* Zr4Mo4CN7 [Pm, #6], point defect Va_Mo[0] (site 1 of 4), 32-site supercell: r2SCAN+rVV10 D(E) averaged from about 0.4 eV below to about 0.4 eV above EF 0.303 states/eV per atom
* SrIr2GaSn [Cmme, #67], point defect Bi_Sn, 1/6 substitution: N12 D(E) averaged from about 0.4 eV below to about 0.4 eV above EF 0.460 states/eV per atom
* MnGaGe [P4/nmm, #129]: HISS D(E) averaged from about 0.4 eV below to about 0.4 eV above EF 0.250 states/eV per atom, spin polarization near the Fermi level 3.84 %, maximum spin magnetic moment on a single atom 4.312 μ_B [experiment: ordered moment 1.66 μB (Cu2Sb type, for Mn, M(I) site)]
* Ir2Ni3Cu3Al8 [P4mm, #99], point defect Va_Ir[0] (8-fold site), 32-site supercell: DFT (PBEsol) D(E) averaged from about 0.4 eV below to about 0.4 eV above EF 0.314 states/eV per atom